When MoNiSi (100) (Pnma) (film thickness 6.0 Å) is calculated with HSE06 (remark: doubtful: it includes the strain energy of another functional's geometry), the surface energy is 3.0 J/m².
When Mg2IrAl3 (10-10) (P6_3/mmc) (film thickness 9.1 Å) is calculated with MS-PBEl (remark: doubtful: it includes the strain energy of another functional's geometry), the surface energy is 1.0 J/m².
We ran r²SCAN+rVV10 on the (010) surface of PbO (P212121) (8.2 Å film) (remark: doubtful: a label or description may not fit the structure that was computed) and found that its surface energy is 0.4 J/m².
We ran HSE06 on Pd2NiF8 (100) (C2/m) (film thickness 13.4 Å) (remark: not the ground state; doubtful: it includes the strain energy of another functional's geometry) and found that its surface energy is 0.7 J/m².
We ran r²SCAN+D4 on CaBe2N2 (100) (I4/mcm) (film thickness 8.3 Å) and found that its surface energy is 2.7 J/m².
We ran PBEsol on EuCl2 (010) (Pnma) (film thickness 6.6 Å) and found that its surface energy is 0.3 J/m².
When the (100) surface of LaRuIrGa2 (I-4m2) (4.4 Å film) is calculated with PBEsol, the surface energy is 1.6 J/m².
When the (11-20) surface of AuGaS2 (R-3m) (5.4 Å film) is calculated with PBEsol (remark: doubtful: the cell's symmetry or starting geometry may have kept it from a lower structure), the surface energy is 0.4 J/m².
We ran PBEsol on Y5Pd4In (101) (P4/mmm) (film thickness 6.9 Å) and found that its surface energy is 1.5 J/m².
When Al (11-20) (R-3m) (film thickness 11.4 Å) is calculated with PBEsol, the surface energy is 1.1 J/m². Experimentally, Al (Fm-3m) has a mean surface energy of 0.98 J/m² (solid-vapor surface).
We ran HISS on Y2Cu2GeSn (11-20) (P3m1) (film thickness 6.5 Å) (remark: doubtful: it includes the strain energy of another functional's geometry) and found that its surface energy is 1.5 J/m².
We ran vdW-DF-cx on the (001) surface of Mg3WN3 (Cmcm) (4.4 Å film) (remark: doubtful: it includes the strain energy of another functional's geometry) and found that its surface energy is 1.3 J/m².
When Al2NP (110) (Pmc2_1) (film thickness 9.0 Å) is calculated with r2SCAN, the surface energy is 1.0 J/m².
When PtPd2Ge4 (11-20) (R-3m) (film thickness 9.8 Å) is calculated with optB88-vdW (remark: doubtful: it includes the strain energy of another functional's geometry), the surface energy is 1.0 J/m².
We ran r2SCAN on GaAlS3 (010) (Pnma) (film thickness 7.1 Å) and found that its surface energy is 0.5 J/m².
We ran HISS on ilmenite-type ZnSnO3 (10-11) (film thickness 13.1 Å) (remark: doubtful: it includes the strain energy of another functional's geometry) and found that its surface energy is 1.9 J/m².
When the (11-20) surface of Hf3O (P6322) (11.0 Å film) is calculated with PBEsol, the surface energy is 2.6 J/m².
When Ta4W3Mo4 (110) (C2/m) (film thickness 13.3 Å) is calculated with HSE12s (remark: doubtful: it includes the strain energy of another functional's geometry), the surface energy is 3.4 J/m².
We ran PBEsol on Pt5Cu7 (010) (C2/m) (film thickness 8.1 Å) and found that its surface energy is 1.9 J/m².
We ran optPBE-vdW on LaN2 (010) (C2/c) (film thickness 4.1 Å) (remark: doubtful: it includes the strain energy of another functional's geometry) and found that its surface energy is 1.3 J/m².
We ran MS-PBEl on cubic Rb3Bi (110) (film thickness 6.3 Å) (remark: doubtful: it includes the strain energy of another functional's geometry) and found that its surface energy is 0.1 J/m².
We ran HISS on Lu2Zr2O7 (110) (C2/m) (film thickness 16.3 Å) (remark: doubtful: it includes the strain energy of another functional's geometry) and found that its surface energy is 1.3 J/m².
When Mg2Y3Ag (110) (P4/mmm) (film thickness 7.8 Å) is calculated with PBEsol, the surface energy is 1.1 J/m².
We ran EAM (force field) on TiW4 (110) (I4/m) (film thickness 10.0 Å) and found that its surface energy is 3.2 J/m².
When SrV3O8 (100) (C2/m) (film thickness 8.6 Å) is calculated with SOGGA (remark: doubtful: it includes the strain energy of another functional's geometry), the surface energy is 1.1 J/m².
We ran vdW-DF2 on the (10-10) surface of CaPtGe (P-62m) (18.2 Å film) (remark: doubtful: it includes the strain energy of another functional's geometry) and found that its surface energy is 0.7 J/m².
We ran r²SCAN+SOC on the (110) surface of Pd2Cu (I4/mmm) (9.6 Å film) (remark: doubtful: it includes the strain energy of another functional's geometry) and found that its surface energy is 1.8 J/m².
When the (110) surface of Cd2SeTe (I-42d) (8.9 Å film) is calculated with HSE06, the surface energy is 0.3 J/m².
When the (010) surface of Ba2HgO2Br2 (C2/m) (6.4 Å film) is calculated with mBEEF (remark: doubtful: it includes the strain energy of another functional's geometry), the surface energy is 0.5 J/m².
We ran HSE06 on Zr5Zn4Ga (110) (P4/mmm) (film thickness 4.4 Å) (remark: doubtful: it includes the strain energy of another functional's geometry) and found that its surface energy is 1.7 J/m².
When V3Zn2N (001) (P4_132) (film thickness 6.5 Å) is calculated with r²SCAN+rVV10, the surface energy is 3.2 J/m².
We ran HSE06 on the (11-20) surface of BaCaNi4Ge2 (P-6m2) (10.2 Å film) (remark: doubtful: it includes the strain energy of another functional's geometry) and found that its surface energy is 1.1 J/m².